Simulation summary

methylated amorphous SiO2 (a model of SiOCH), with 2.8 Si-CH3 and 1.4 OH per nm², hexanethiol adsorbed, 1.45 nm² cell by rev-vdW-DF2//r²SCAN+rVV10 (remark: not checked against measurements; one patch of a glass that a learned potential made; the slab may have a lower form) → ΔE_ads for the molecularly adsorbed state (negative = stable) -0.82 eV